DD-RSH-CAM predicts that P replacing Se (P_Se) in zirconium triselenide (ZrSe3) (P2_1/m, No. 11) (2e site (0.04, 0.25, 0.83)) has a (0/−1) level relative to the valence band maximum of 0.56 eV and a (0/−1) level's depth below the conduction band minimum of 0.54 eV.

DD-RSH-CAM predicts that O replacing F (O_F) in tin(IV) fluoride (SnF4) (I4/mmm, No. 139) (Wyckoff 4c, x = 0, y = 0.5, z = 0) has a (0/−1) level relative to the valence band maximum of 6.64 eV and a (0/−1) level's depth below the conduction band minimum of 2.90 eV.

DFT (r2SCAN) gives the (110) ZrCoIrIn surface (F-43m, No. 216) (top layer ZrCoIrIn, then ZrCoIrIn) a work function Φ of 4.2 eV.

hybrid DFT (HSE06) gives Ag_i diffusion in orthorhombic disilicon dinitride oxide (q=0, unpaired electrons: 1) (remark: this method missed its lab check) a diffusion barrier along [0 0 1] of 0.48 eV.

DFT (r2SCAN) gives the (001) GeV2O6 surface (P-1, No. 2) (top layer O, then V) a surface energy of 0.6 J m⁻².

hybrid DFT (HSE06) gives the (101) Ba2CuWO6 surface (I4/mmm, No. 139) (top layer half a layer of Cu, then BaO2, from the bulk band edges) an ionization potential of 5.6 eV.

DFT (r2SCAN) gives CoNbO4 (C2/m, No. 12) a closest Nb–O contact distance of 1.78 angstrom and a closest Co–O contact distance of 1.85 angstrom.

hybrid DFT (HSE06) gives a randomly substituted solid solution of Zn0.125Mg0.875GeAs2 (I-42d, No. 122) an Ec(k) − E_VBM at zone-boundary k = (0.5, 0.5, 0) of 1.74 eV.

hybrid DFT (HSE06) gives a randomly substituted solid solution of Sc0.75Dy0.25AlO3 (Pnma, No. 62) (remark: 4f levels left out) a theoretical smallest valence-to-conduction band separation at the same k-point of 6.77 eV and a theoretical bowing parameter b of the energy gap of 1.67 eV.

DFT (r2SCAN) predicts that MgCoBO4 (Pnma, No. 62) has a cell volume per atom of 9 Å³ per atom.

hybrid DFT (HSE06) gives the (001) pseudobrookite ferric titanate surface (top layer Fe, then O, from the bulk band edges) an ionization potential of 6.5 eV.

DFT (r2SCAN) predicts that the (20-1) Sr9Cu2Zn4O14 surface (C2/m, No. 12) (top layer O, then O and Sr, from the bulk band edges) has an EA of 2.3 eV.

hybrid DFT (HSE06) gives Al vacancy in InAl3P4 (P-43m) a (+3/+1) level relative to the valence band maximum of 0.64 eV, a (+3/+1) level's depth below the conduction band minimum of 1.76 eV, a (+1/−2) level relative to the valence band maximum of 1.35 eV, a (+1/−2) level's depth below the conduction band minimum of 1.06 eV, a (−2/−3) level relative to the valence band maximum of 1.61 eV and a (−2/−3) level's depth below the conduction band minimum of 0.80 eV.

DFT (r2SCAN) gives the (10-12) GdPdSb surface (P6_3mc, No. 186) (top layer Pd, then Sb and, on the other side, top layer Sb, then Gd2Pd) an avg. surface energy γs of 1.03 J m⁻² and a mean surface stress (fxx + fyy)/2 (tension positive) of 1.1 N/m.

DFT (r2SCAN) predicts that a dilute Ga impurity in ScMnSi2 (Pbam, No. 55) (remark: it replaces Si) has a solution energy E_sol at solute saturation of 0.17 eV and a misfit volume ΔV of 4.1 Å³ per solute atom.

r²SCAN with HSE06 band edges gives Br replacing S (Br_S) in K2ZnSb(SH)S3 (P-1, No. 2) (atomic position 2i: 0.01, 0.8, 0.29) an unpaired electron number in the q = +1 state of 0.00, an unpaired electron number in the q = 0 state of 1 and an unpaired electron number in the q = -1 state of 0.00.

r²SCAN+rVV10 predicts that the (001) surface of Hg2SnSe4 (I-4) (ending in half a plane of Hg over 2 Se, from the bulk band edges) has an ionization potential of 5.7 eV.

r²SCAN with HSE06 band edges predicts that Li replacing Zn (Li_Zn) in Mg4ZnO5 (C2/m, No. 12) (remark: further charges may be stable) has an emission FWHM at 300 K for electron capture in charge state 0 of 0.71 eV.

r²SCAN+rVV10 gives strontium subnitride (Sr2N) (R-3m, No. 166) an exfoliation energy (E_exf) of 62.5 meV Å⁻², an E_exfoliation of 263 meV per atom, a N(EF) of the monolayer of 0.53 per eV per atom, a monolayer WF of 3.57 eV and a vertical distance between the top and bottom atoms of a layer of 2.73 angstrom.

hybrid DFT (HSE06) predicts that the (001) Cs2Au2SnS4 surface (Fddd, No. 70) (top layer CsAu, then 2 S, from the bulk band edges) has an EA of 2.6 eV.

DFT (r2SCAN) predicts that the (001) CoRu surface (Pmma, No. 51) (top layer Co, then Ru) has a direction-averaged surface stress (tensile positive) of 1.4 N/m.

DFT (r2SCAN) gives the (011) SrFe2OS2 surface (Pmmn, No. 59) (top layer FeS2, then Sr, from the bulk band edges) an ionization potential of 4.0 eV.

hybrid DFT (HSE06) gives the N self-interstitial (N_i) in InAlN2 (Pmc2_1, No. 26) a (+2/+1) level relative to the valence band maximum of 0.54 eV, a (+2/+1) level's depth below the conduction band minimum of 1.96 eV, a (+1/0) level relative to the valence band maximum of 1.79 eV, a (+1/0) level's depth below the conduction band minimum of 0.72 eV, a (0/−1) level relative to the valence band maximum of 2.42 eV and a (0/−1) level's depth below the conduction band minimum of 0.09 eV.

DFT (r2SCAN) predicts that the (100) Sr3Al2Ge4 surface (C2/m, No. 12) (top layer Sr, then SrGe and, on the other side, top layer SrGe, then AlGe) has an avg. surface energy γs of 0.80 J m⁻² and a mean surface stress (fxx + fyy)/2 (tension positive) of 0.4 N/m.

r²SCAN+rVV10 with HSE06 band edges predicts that F replacing Se (F_Se) in Ba2OSe (Pmn2_1, No. 31) (at the chemical potential limit most favorable to the defect) has a charge-state +1 formation energy (EF at the VB maximum) of -2.31 eV, a charge-state 0 formation energy (EF at the VB maximum) of 0.43 eV and a charge-state -1 formation energy (EF at the VB maximum) of 4.29 eV.

DFT (r2SCAN) gives the (0001) surface of TbCo3B2 (P6/mmm) (ending in half a plane of Co over TbB2) a work function Φ of 3.9 eV.

DFT (r2SCAN) gives the (001) YRhSi surface (Pnma, No. 62) (top layer Y, then Si) an outward relaxation of surface Y atoms relative to the slab center of -0.09 angstrom.

hybrid DFT (HSE06) predicts that the Bi self-interstitial (Bi_i) in BiInTe2 (R3m, No. 160) (remark: further charges may be stable; The perfect crystal gains by a distortion that a defect or a carrier set off in another calculation, so it is probably unstable at 0 K, and these numbers are for the undistorted form) has a (+1/0) level relative to the valence band maximum of 0.15 eV and a (+1/0) level's depth below the conduction band minimum of 0.00 eV.

DFT (r2SCAN) gives the (100) sigma-phase Ta2Al surface (top layer Al, then 2 Ta) a work function Φ of 4.5 eV.

r²SCAN+rVV10 predicts that the (101) surface of silver(II) hexafluoroantimonate (AgSb2F12) (P-1, No. 2) (top layer 2 F, then F) has an outward relaxation of surface F atoms relative to the slab center of 0.04 angstrom.

hybrid DFT (HSE06) gives the Al–Al complex (Al_Ge–Al_Ge) in rutile germanium dioxide an association energy (Al_Ge^{0} + Al_Ge^{0} → (Al_Ge–Al_Ge)^{0}, > 0 is attractive) of 0.26 eV, an association energy (Al_Ge^{-1} + Al_Ge^{0} → (Al_Ge–Al_Ge)^{-1}, > 0 is attractive) of 0.25 eV and an association energy (Al_Ge^{-1} + Al_Ge^{-1} → (Al_Ge–Al_Ge)^{-2}, > 0 is attractive) of -0.37 eV.

hybrid DFT (HSE06) predicts that N replacing Te (N_Te) in kesterite Ag2ZnSnTe4 has a (0/−1) level relative to the valence band maximum of 0.04 eV and a (0/−1) level's depth below the conduction band minimum of 0.84 eV.